| Compound | Symmetry | System | Method | Remark | Result |
|---|---|---|---|---|---|
| a-InZnO (In:Zn = 1:2) | - | In atom (bonded to 6 O; to 5 O without the defect; 3.58 Å from the defect) at interstitial H (charge -1; as a hydroxyl; nearest metals In at 2.4 Å, Zn at 2.5 Å, Zn at 2.5 Å, In at 2.6 Å and Zn at 3.4 Å) | r2SCAN | not checked against measurements; a learned potential made the glass; it may ionize in a larger cell; metals trap two of the electrons, and in HSE06 such forms are almost never as stable as charge +1; without the cell's charged background, about 0.2 eV higher per unit of positive charge; with the core hole its sign may differ | initial-state In 1s binding energy relative to the average for indium in the defect-free film -0.11 eV; change in the atom's initial-state In 1s binding energy on introducing the defect -0.27 eV |
| surface Si vacancy on Si-terminated MoSi$_{2}$(112) (C11b phase) | - | lowest-energy surface reconstruction found within the (1×1) cell | r2SCAN + transition-state theory with r2SCAN vibrations | this method missed its lab check on pure metals' adatoms; may depend on the cell's size; this form of the face wouldn't be stable in equilibrium; may not be converged with the cell's size | base-10 logarithm of the surface mass-transport coefficient δD in cm³ s⁻¹ in the [11$\bar{1}$] direction at 100 °C, stoichiometric material -34.9; base-10 logarithm of the surface mass-transport coefficient δD in cm³ s⁻¹ in the [11$\bar{1}$] direction at 300 °C, stoichiometric material -25.8; base-10 logarithm of the surface mass-transport coefficient δD in cm³ s⁻¹ in the [11$\bar{1}$] direction at 400 °C, stoichiometric material -23.3 |
| aqueous Si(SiH$_{3}$)$_{2}$F-SiH$_{3}$ + H2O reaction assisted by NH$_{3}$ (Si–Si cleavage in a cluster model of silicon) | - | 3 additional explicit H₂O, etchant at 1 mol L⁻¹, associative reaction path | ωB97M-V/SMD//B3LYP-D4 | this method missed its lab check; in ωB97M-V/SMD it lies below a neighboring minimum, so is no barrier from that side | Gibbs energy ΔG of transition state 3 (hydrogen transfer step) with respect to infinitely separated reactants at 25 °C 42.7 kJ mol⁻¹ |
| amorphous In-Ga-Zn oxide (In:Ga:Zn = 1:1:2) | - | O atom (bonded to 1 In, 1 Ga and 1 Zn at 1.85 to 2.10 Å) (the higher in coupling of 2 such), defect-free, quenched sample 7 | r2SCAN with semicore states | such values missed their lab check; a learned potential made the glass | ¹⁷O QCC (C_Q) 5.39 MHz |
| cubic AlNb$_{3}$ | #223 | suspended 0.59 nm diameter [100]-oriented nanowire, 8-atom Al$_{2}$Nb$_{6}$ repeat unit, axial transport at 300 K | PBEsol on rescaled r2SCAN geometries | not checked against measurements; functionals differ widely on its moments | G$_{ball}$ (ΔE$_{F}$ = -0.2 eV) 3.74 G₀; G$_{ball}$ (ΔE$_{F}$ = -0.1 eV) 3.69 G₀; G$_{ball}$ (ΔE$_{F}$ = +0.1 eV) 4.86 G₀; G$_{ball}$ (ΔE$_{F}$ = +0.2 eV) 3.42 G₀ |
| cubic AlNi | #221 | V solute, rich limits from the elemental reference phases or the onset of spontaneous vacancy formation, neglecting secondary compound phases | PBEsol on r2SCAN geometries | the same calculation in r2SCAN missed its lab check | activation energy for Al-vacancy-mediated diffusion at equilibrium under Ni-rich conditions, referenced to the most stable site 3.13 eV; equilibrium activation energy Q for diffusion via Al vacancies in the Al-rich limit, measured from its lowest-energy site 4.57 eV |
| splitting of SiH$_{4}$* into SiH$_{3}$* and H* on Si-terminated RhSi(011) in the MnP structure type, indexed with b < a < c, precovered by 12.6 Si per square nanometre | - | surface cell area 1.58 nm² | rev-vdW-DF2 | not checked against measurements; the search may have missed a lower arrangement of the layer | reaction energy with each species adsorbed separately -0.74 eV |
| wurtzite GaN | #186 | lithium substituting for gallium neighboring manganese substituting for gallium, charge 0, Cs symmetry, local vibrational mode: the 6th highest of 7, mostly of atoms other than the defect's Li, in a phonon gap | r2SCAN | its lab check passed, but had no case like this | harmonic ¹⁴N → ¹⁵N isotope shift for an N atom 2.21 Å from the defect Li atom -8.5 1/cm |
| hexagonal IrAl$_{3}$ | #194 | suspended 0.82 nm diameter [0001]-oriented nanowire, 27-atom Al$_{20}$Ir$_{7}$ repeat unit | r2SCAN | - | fraction of bulk bonds broken in the ideal cut (bond cutoff 3.06 Å) 31 %; ratio of undercoordinated to total atoms N$_{uc}$/N$_{tot}$ for the ideal bulk truncation 81 % |
| BH2 adsorbed on Ir(111) precovered with 1.9 hfac per nm² | - | 1.61 nm² cell, hfac: hexafluoroacetylacetonate | r2SCAN+rVV10//rev-vdW-DF2 | the same calculation in rev-vdW-DF2 missed its lab check on clean surfaces; the clean surface's cell may differ in width | change in adsorption energy relative to the clean surface (positive = weaker binding) 0.10 eV |
| aqueous conversion of [Sn(C3H2O4)2(H2O)2] (octahedral, singlet, ligand bound by 4 carboxyl O) to [Sn(C3H2O4)(C3H3O4)(OH)(H2O)2] (octahedral, singlet, ligand bound by 3 carboxyl O, protonated at carboxyl O) | - | balanced by liquid water; ligand, in any protonation state: malonate | PBE0-D3(BJ)/SMD//B3LYP-D4 with no outer waters | not checked against measurements | change in standard Gibbs free energy at 25 °C 12.6 kJ mol⁻¹ |
| monoclinic HfO2 | P21/c | S on O's site next to Sn on Hf's site, charge +4, at a 3-fold site of O, C1 symmetry, local vibrational mode: the highest of 2, mainly a stretch of O-S | RPBE at r2SCAN's lattice | its lab check passed, but had no case like this | harmonic wavenumber ν̃ 956 1/cm |
| InN (10$\bar{1}$0) surface, otherwise clean | - | reaction C2H5* + H* → C2H6(g) (recombinative desorption) at two bonded surface atoms (In-C2H5 and N-H), 1.61 nm² surface cell | rev-vdW-DF2//r2SCAN+rVV10 | not checked against measurements | energy change of reaction, final state = separated products 1.48 eV; E$_{rxn}$, adsorbed final state, no desorption 1.21 eV; energy cost of desorbing the gaseous product from the surface 0.28 eV |
| 4H-SiC | - | technetium substituting for silicon, 4H polytype, charge +1, spin 1, on the quasi-cubic site of Si, about C3v symmetry, nucleus: C with 3 Si at 1.90 Å and 1 Tc at 1.99 Å, 1.99 Å from the atom with the most spin | HSE06 | - | ¹³C hyperfine A-tensor eigenvalue closest to zero -12.5 MHz; ¹³C hyperfine tensor eigenvalue with the second-largest absolute value -12.5 MHz; largest-magnitude principal component of the carbon-13 HFC tensor -15.9 MHz; core spin-polarisation contribution to the ¹³C Fermi contact term -0.13 MHz |
| decomposition of chemisorbed or physisorbed SiFN(CH$_{3}$)$_{2}$ to surface-bound SiN(CH$_{3}$)$_{2}$ and F on Co/Si-terminated CoSi$_{2}$(110) | - | - | rev-vdW-DF2 | not checked against measurements; the surface itself rearranges | reaction energy with each species adsorbed separately -0.07 eV |
| Se-substituted 3C-SiC (F-43m, 1.56% of the C sublattice, dopant concentration 7.6×10²⁰ cm⁻³) | - | periodic neutral impurities, r2SCAN lattice of the undoped host, spin-orbit coupling neglected | r2SCAN | the same calculation in HSE06 missed its lab check | calculated shift in band-gap energy when the undoped host is given as many electrons, balanced by a uniform positive background charge -0.013 eV; electron optical mass in the jellium-doped pure host at equal carrier density 0.371 m₀; unscreened plasma energy E$_{p}$ of the undoped host with an equal conduction-electron density on a uniform positive background 2.37 eV |
| amorphous mixed oxide of indium, gallium and zinc in the atomic proportions 3:1:1 | - | O atom (bonded to 4 In; 2.66 Å from the defect) at an O vacancy holding two H (charge 0; as two H on metals; the missing O was bonded to 4 In; nearest metals In at 2.1 Å, In at 2.2 Å, In at 2.4 Å, In at 2.6 Å and In at 3.8 Å) | r2SCAN | not checked against measurements; a learned potential made the glass; the structure isn't a minimum in HSE06; with the core hole its sign may differ | initial-state O 1s binding energy relative to the average for oxygen in the defect-free film -0.12 eV; change in the atom's initial-state O 1s binding energy on introducing the defect -0.01 eV |
| wurtzite ZnO | - | sodium substituting for zinc, charge -1, C3v symmetry, atom: the defect's Na, with 4 O as neighbours | r2SCAN | - | on-site force constant along the stiffest axis (all other atoms fixed) 7.17 eV/Å²; on-site IFC (intermediate axis, other atoms fixed) 7.12 eV/Å²; smallest eigenvalue of the on-site force-constant matrix with all other atoms held fixed 6.39 eV/Å² |
| acid ionization [Mn(C$_{2}$O$_{4}$)(H$_{2}$O)$_{4}$](aq) ⇌ H⁺(aq) + [Mn(C$_{2}$O$_{4}$)(OH)(H$_{2}$O)$_{3}$]⁻(aq) | - | ligand, in any protonation state: oxalate | ωB97M-V/SMD//B3LYP-D4 with 12 explicit outer waters | this method missed its lab check; the method's mean absolute error on like measurements is 1.6 log units | pK_a at 25 °C 10.2; standard molar Gibbs energy of reaction at 25 °C 58.4 kJ mol⁻¹ |
| bare Mo(110) | - | Cl atom (bonded to W) of intact adsorbed WCl5, coverage 0.89 per nm² | RPBE ΔSCF on r2SCAN+rVV10 geometries | its lab check passed, but had no case like this; at best metastable, as a reacted form is lower; a charge-transfer final state, so the main line may lie higher | BE(Cl 2p3/2) relative to the Fermi edge with single-line experimental calibration 197.40 eV |
| β-Ga$_{2}$O$_{3}$ | - | sulfur substituting for oxygen, 3-coordinated O site (2 octahedral Ga neighbours), q = +2, off-center S, phonon–free-carrier scattering excluded, N$_{defect}$ = 1×10²⁰ cm⁻³, averaged over directions | PBEsol (partly with r2SCAN force constants) + T-matrix and Boltzmann transport | the same calculation in r2SCAN missed its lab check on dopants that give free carriers; the defect's scattering is probably a little low | κ$_{L}$ at 200 K 20.0 W/m-K; κ$_{L}$ at 400 K 10.2 W/m-K; κ$_{L}$ at 600 K 7.00 W/m-K |
| oxidation of the Si-Si bond of SiF$_{3}$-SiH$_{3}$ (Si cluster model) by peracetic acid(aq) with HF(aq) | - | extra explicit H2O: 3, etchant: 1 M and preassociated, oxidation: multistep | LC-ωPBE-D3(BJ)/SMD//B3LYP-D4 | this method missed its lab check | ΔG$_{RC}$ relative to isolated reactants (T = 25 °C) 24.0 kJ mol⁻¹; ΔG(separated reactants → TS1) for Si-O formation with 3 H transfers at 25 °C 29.5 kJ mol⁻¹; free energy of the adduct intermediate relative to the isolated reactants at 25 °C 25.0 kJ mol⁻¹; relative free energy ΔG of transition state 2 (Si–O formation with rupture of Si–Si and O–O) at 25 °C with the separated reactants taken as zero 67.1 kJ mol⁻¹; Gibbs energy ΔG of the post-reactive complex relative to the reactants at infinite separation (25 °C) -539.2 kJ mol⁻¹ |
| a single Zr adatom on Mg(0001) | - | - | RPBE | the same calculation in r2SCAN+rVV10 missed its lab check on barriers | hopping barrier along the easiest diffusion direction 0.088 eV |
| As vacancy near the Al$_{2}$O$_{3}$/Ga-terminated GaAs(001) interface | - | at 1.7 Å into GaAs off interface 1, the cation-terminated GaAs (001) upper face bordering Al$_{2}$O$_{3}$, with bonds to 4 Ga | r2SCAN | one site in one model; a metastable level in HSE06; the defect moves or rebonds away from this site; includes a wider rearrangement of the stack; a lower state of another sort isn't counted; not converged with the cell's size; the same calculation in HSE06 missed its lab check | +1/0 CTL relative to the GaAs VBM 0.64 eV |
| dissociation of adsorbed CH$_{3}$OH to adsorbed CH$_{3}$ and OH on the Ru(0001) surface with C$_{2}$H$_{5}$ preadsorbed at a coverage of 5.9 nm⁻² | - | surface cell area 1.02 nm² | optB88-vdW//rev-vdW-DF2 | the same calculation in rev-vdW-DF2 missed its lab check on clean surfaces' barriers; the program warned about an electronic state; a lower path, on which other bonds change too, may exist; it binds differently on the clean surface | ΔE$_{a}$,app (covered − clean), with gas-phase reference states 0.86 eV |
| diamond (C) | - | zirconium substitutional, total magnetic moment 1 μB for q = +1 and 0 μB for q = 0 | DD-r2SCAN | - | configuration-coordinate difference ΔQ between the q = +1 and q = 0 equilibrium geometries 0.83 amu^½ Å; largest atomic displacement between the +1 and 0 charge states 0.12 angstrom |
| (111) surface of germanium with every outermost atom terminated by a single hydrogen atom | - | etch step (*Ge)2GeF2 + HF(g) + H2O(g) → (*Ge)GeF3 + *GeH + H2O(g) (HF breaking the Ge-Ge back bond, with H2O as the proton's relay; once the site has reacted with 1 HF), 1.25 nm² surface cell | rev-vdW-DF2//r2SCAN+rVV10 | not checked against measurements | energy change on co-adsorbing the two unreacted molecules (negative means bound) -0.93 eV; relative energy of the separated products (separated reactants = 0) 0.01 eV; ΔE$_{rxn}$ from isolated reactants to adsorbed products (before desorption) -0.20 eV; energy required to desorb the volatile reaction product 0.22 eV |
| wet-chemical oxidation of silicon by an aqueous NH$_{3}$/H$_{2}$O$_{2}$ mixture as modeled at the Si-Si bond of the SiH$_{2}$F-SiH$_{3}$ cluster | - | extra explicit H2O: 3, etchant: 1 M and preassociated, oxidation: multistep | ωB97M-V/C-PCM//B3LYP-D4 | this method missed its lab check | Gibbs free energy of activation ΔG‡ at 25 °C for the greatest climb from the reactants or any previously reached minimum 39.9 kJ mol⁻¹; log10 of the Eyring rate constant per bond (s⁻¹) at 25 °C and 1 M preassociated etchant 5.8 |
| alpha-Al$_{2}$O$_{3}$ | - | chlorine substituting for oxygen neighboring gallium substituting for aluminum, charge 0, spin 1/2, about C1 symmetry, nucleus: O with 3 Al at 1.81 to 1.91 Å, 2.47 Å from the atom with the most spin | PBEsol on HSE06 geometries | this charge is never the stable one | ¹⁷O isotropic hyperfine coupling constant -17.1 MHz; anisotropic part b of the ¹⁷O hyperfine interaction (A∥ = a$_{iso}$ + 2b) -3.14 MHz; atomic spin population (Voronoi partitioning) 0.025 electrons |
| one Mg adatom at the A step of Re(0001), the step with a square microfacet | - | - | transition-state theory on RPBE with r2SCAN+rVV10's prefactor | the same calculation in r2SCAN+rVV10 missed its lab check on barriers | hopping rate per path along the step edge, at its foot, at 25 °C 2.3e+08 s⁻¹; hopping rate per path along the step edge, at its foot, at 100 °C 1.7e+09 s⁻¹; hopping rate per path along the step edge, at its foot, at 250 °C 1.7e+10 s⁻¹; hopping rate per path along the step edge, at its foot, at 400 °C 5.9e+10 s⁻¹ |
| splitting of adsorbed SiBr$_{3}$Cl into adsorbed SiBr$_{2}$Cl and one bromine adatom on the silicon-terminated (210) face of HfSi (axis lengths b < c < a) | - | - | rev-vdW-DF2 | - | silicon-bromine distance in the activated complex (bond being broken) 2.36 angstrom; imaginary frequency of the transition state (magnitude, rigid slab) 60 1/cm; net atomic Bader charges summed over the adsorbate in the transition state -0.38 e; E$_{ZPE}$(TS) − E$_{ZPE}$(IS) -0.02 eV |
| ordered Hf$_{0.5}$Zr$_{0.5}$O$_{2}$ | #7 | magnesium substituting for hafnium neighboring an oxygen vacancy defect, polar orthorhombic phase, Hf and Zr in alternate (001) planes, charge +1, spin 1/2, on the O site with 2 Hf and 1 Zr at a mean 2.11 Å, about C1 symmetry, nucleus: Zr with 7 O at 2.10 to 2.22 Å, 2.15 Å from the atom with the most spin | r2SCAN on HSE06 geometries | this charge is never the stable one; the isotropic part lacks core polarization; in a test radical the isotropic part was over 25% off the all-electron value | ⁹¹Zr anisotropic hyperfine coupling constant b (A∥ = a + 2b) 0.53 MHz |